First-principles data

Q: What does HSE06 + one-dimensional multiphonon theory give for the H_i–C_Si complex in β-Si3N4 (net magnetization 1 μB (q = -2), 0 μB (q = -3), metastable geometry for q = -3) (remark: it has rearranged away from the named sites; one charge is never the lowest (negative U); the repulsion is overstated; such values missed their lab check badly, and real capture can be far faster)?
A: The direct multiphonon capture cross-section at 300 K (electron capture at charge -2) is 6.9e-20 cm², the direct multiphonon capture cross-section at 150 K (electron capture at charge -2) is 2.1e-21 cm², the direct multiphonon capture cross-section at 450 K (electron capture at charge -2) is 3.6e-19 cm², the direct multiphonon capture coefficient at 300 K (electron capture at charge -2) is 9.6e-13 cm³/s and the activation energy of the capture cross-section near 300 K (electron capture at charge -2) is 0.11 eV.

Q: What does r²SCAN + one-dimensional multiphonon theory with HSE06 coupling give for a V_In center in InGaZnO4 (space group P2/m) (cations ordered, In site, first shell of 6 O with mean distance 2.19 Å, m_tot = 2 μB at q = -1 and 1 μB at q = -2) (remark: one charge is never the lowest (negative U); from an extrapolated curve; such values missed their lab check badly, and real capture can be far faster)?
A: The direct multiphonon capture cross-section at 300 K (electron capture at charge -1) is 1.6e-21 cm².

Task: estimate the HISS + one-dimensional multiphonon theory with HSE06 coupling result for the V_C–Mg_Si complex in 4H-SiC (on a hexagonal C lattice site and a quasi-cubic Si lattice site, total spin moment 0 μB in the 0 charge state and 1 μB in the -1 charge state) (remark: from an extrapolated curve; such values missed their lab check badly, and real capture can be far faster).
Answer: direct multiphonon capture cross-section at 300 K (electron capture at charge 0) 4.3e-16 cm²

Q: What does DD-r²SCAN + one-dimensional multiphonon theory with HSE06 coupling give for a Cu_Hf center in monoclinic HfO2 (space group P21/c) (net magnetization 2 μB (q = -1), 1 μB (q = -2), metastable geometry for q = -1) (remark: the host also self-traps holes; from an extrapolated curve; near or past the s-wave limit, so it only shows fast capture; such values missed their lab check badly, and real capture can be far faster)?
A: The direct multiphonon capture cross-section at 300 K (hole capture at charge -2) is 1.5e-14 cm².

Q: What does HSE06 + one-dimensional multiphonon theory give for a Pt_Ga center in GaN (spin magnetic moments of 3 and 2 μB in charge states 0 and -1, respectively) (remark: the carrier changes its orbital on the way; from an extrapolated curve; such values missed their lab check badly, and real capture can be far faster)?
A: The direct multiphonon capture cross-section at 300 K (electron capture at charge 0) is 2.8e-15 cm², the direct multiphonon capture cross-section at 150 K (electron capture at charge 0) is 3.5e-15 cm², the direct multiphonon capture cross-section at 450 K (electron capture at charge 0) is 2.3e-15 cm², the direct multiphonon capture coefficient at 300 K (electron capture at charge 0) is 7.3e-08 cm³/s and the activation energy of the capture cross-section near 300 K (electron capture at charge 0) is -0.01 eV.

Task: estimate the HISS + one-dimensional multiphonon theory with HSE06 coupling result for interstitial Mg in diamond cubic Si (space group Fd-3m) (net spin 1 μB at charge +1 and 0 μB at charge 0) (remark: depends on the cell's size; other routes probably dominate; such values missed their lab check badly, and real capture can be far faster).
Answer: direct multiphonon capture cross-section at 300 K (electron capture at charge +1) 1.8e-14 cm²